ωB97M-V//ωB97X-D3(BJ) predicts that the gas-phase reaction Ru(cyclo[CHCHCHCHN])(EtCp) + SiH(OSiH3)3 → RuH(cyclo[CHCHCHCHN]) + Si(OSiH3)3(cyclo[C(CH2CH3)CHCHCHCH]) (second reactant: a molecular model of a hydride; surface modeled: silica) (remark: not checked against measurements) has an enthalpy change at 298 K from the separated reactants to the singlet activated complex of step 1 of 2 of 79.9 kJ mol⁻¹.